MS-PBEl predicts that CsRbNa4Ag6P4 (space group P2/m) (remark: doubtful: it includes the strain energy of another functional's geometry) has a mixing energy relative to RbNa₂Ag₃P₂ and CsNa₂Ag₃P₂ in the R3̄m structure of 1.151 meV per atom.